Q: What does PBEsol on r²SCAN+rVV10 geometries give for an isolated slab with 8 metal-atom layers built from bulk ferroelectric Pca21 Hf$_{0.5}$Zr$_{0.5}$O$_2$ in the (011) orientation (P ∥ c, alternating Hf/Zr planes, 3 H$_2$O(ads) per face and 1 H⁺ moved (P+ face → P− face) per 37 Å²) (remark: not checked against measurements; sensitive to the arrangement of H)?
A: The vacuum level step across the film (positive-polarization side minus negative-polarization side) is 0.76 eV.

Q: What does PBEsol on r²SCAN+rVV10 geometries give for an isolated slab with 6 metal-atom layers built from bulk ferroelectric Pca21 ZrO$_2$ in the (001) orientation (polar axis c, each side gains 2 HF for every 27 Å² cell, face names follow the film's polarization when cut) (remark: not checked against measurements; the film left that phase as it relaxed, and what it became depends on the search; sensitive to the arrangement of H)?
A: The vacuum level step across the film (positive-polarization side minus negative-polarization side) is 0.00 eV.

Task: estimate the PBEsol on r²SCAN+rVV10 geometries result for an isolated slab with 8 metal-atom layers built from bulk ferroelectric Pca21 HfO$_2$ in the (101) orientation (polar c axis, coverage of 1 HCl per 36 Å² on each face) (remark: not checked against measurements; it may have no barrier to the lower form; sensitive to the arrangement of H; only metastable).
Answer: vacuum level step across the film (positive-polarization side minus negative-polarization side) -2.08 eV